Computed values

crystal, method, remark, reaction energy at infinite separation of the adsorbed species [eV]
AlCl2_ads → AlCl_ads + Cl_ads on aluminum-terminated NiAl(100), optB88-vdW//rev-vdW-DF2, this method puts whole depositions too far uphill, -0.57